MgMnO2 (space group P4/mmm) | GGA-PBEsol (remark: not the ground state) | K_0 130 GPa
Al4NP2As (space group Pmm2, no. 25) | GGA-PBEsol | K_0 97 GPa
intermetallic La2CdCu (space group Amm2, no. 38) | PET-OMat-S (machine-learned potential) | K_0 42 GPa
Cs2POF5 (space group I4mm, no. 107) | GGA-PBEsol | K_0 19 GPa
MgNiP (magnesium nickel phosphide) (space group I4/mmm, no. 139) | PET-OMat-S (machine-learned potential) | K_0 107 GPa
intermetallic CoPt3 (space group C2/m, no. 12) | GGA-PBEsol | K_0 268 GPa
Zn3SeTe2 (space group I-4m2) | Stillinger-Weber (force field) | K_0 67 GPa
SrInAlGe2 (strontium indium aluminum germanide) (space group P3m1, no. 156) | GGA-PBEsol | K_0 52 GPa
intermetallic CaMgPd2Zn (space group I-4m2, no. 119) | PET-MAD-S 1.6 (machine-learned potential) | K_0 70 GPa
Nb3Rh (space group P4/mmm) | GGA-PBEsol | K_0 215 GPa
HfO2 (hafnium oxide) (space group P42/nmc, no. 137), under 5 GPa | PET-OMAD-S (machine-learned potential) | K_0 216 GPa; vs experiment: HfO2 (PbCl2 type, Pnma) at ambient pressure: bulk modulus = 340 GPa
InAl3N4 (indium aluminum nitride) (space group Pm, no. 6) | PET-OMAD-S (machine-learned potential) | K_0 177 GPa
NbMoSi4 (niobium molybdenum silicide) (space group C2/m, no. 12) | SevenNet-l3i5 (machine-learned potential) | K_0 211 GPa
IrInS (iridium indium sulfide) (space group Pmn21, no. 31) | SOGGA | K_0 140 GPa
Cd2Zn2S3Se (space group R3m, no. 160) | Stillinger-Weber (force field) | K_0 71 GPa
Ga5P3As2 (space group Imm2, no. 44) | r²SCAN | K_0 82 GPa